DFT (PBEsol) run on Sc2GaAlO6 (R3), +0.75% shear strain between [0001] and [1-100] finished: strain energy = 0.176 meV per atom, shear stress = 0.720 GPa
DFT (PBE) run on TiBi₂S₆ (Fdd2), biaxially strained by -0.75% in the (001) plane finished: strain energy = 0.180 meV per atom, direction-averaged in-plane stress σip (positive for tension) = -0.111 GPa
CHGNet 0.3.0 (machine-learned potential) run on Ti₅CN₄ (I4/m), +1.6% biaxial strain parallel to (001), zero out-of-plane strain finished: strain energy = 8.785 meV per atom, direction-averaged in-plane stress σip (positive for tension) = 9.024 GPa
r2SCAN meta-GGA run on SnSi₃ (P3m1), +1.6% biaxial strain parallel to (0001), zero out-of-plane strain finished: strain energy = 7.073 meV per atom, direction-averaged in-plane stress σip (positive for tension) = 2.899 GPa
SCC-DFTB (tight binding) run on hexagonal diamond Si (P6₃/mmc), -2.25% biaxial strain parallel to (0001), zero out-of-plane strain finished: strain energy = 16.40 meV per atom, direction-averaged in-plane stress σip (positive for tension) = -5.990 GPa
MACE-MPA-0 (machine-learned potential) run on H2CdGeO4 (Pm), +1% biaxial strain in the (001) plane finished: strain energy = 1.193 meV per atom, direction-averaged in-plane stress σip (positive for tension) = 1.987 GPa
SevenNet-l3i5 (machine-learned potential) run on Hg₂Zn₅S₆Te (R3m), biaxially strained by -2% in the (0001) plane finished: strain energy = 5.841 meV per atom, direction-averaged in-plane stress σip (positive for tension) = -2.051 GPa
PBE+D3(BJ) run on In₂Ga₂Se₃Te (P3m1), shear strain of +1.2% between the [11-20] and [0001] directions finished: strain energy = 0.116 meV per atom, shear stress = 0.110 GPa